[HSE06] magnesium lead manganese oxide Mg₂PbMnO₆ (R3, No. 146), indium on the magnesium site (In_Mg) (site 1 of 2), on 1 of 8 sublattice sites (remark: doubtful): net magnetic moment of the simulation cell (spin only) = 13 μB
[r2SCAN] intermetallic ZrAuCuNi₃ (R3m, No. 160) (remark: doubtful: the average over energy may be far from the value at the Fermi level itself, and can even change the other way): density of states N(E) averaged over approximately EF ± 0.4 eV = 0.531 states/eV per atom
[PBEsol] Ag2HgSiS4 (I-42m), Sb substituting for Hg, 1 in 4 (remark: doubtful): net magnetic moment of the simulation cell (spin only) = 0.490 μB, maximum local spin moment = 0.143 μB
[N12] intermetallic Pd₂Co₃NiSn₈ (P1, No. 1): density of states N(E) averaged over approximately EF ± 0.4 eV = 0.608 states/eV per atom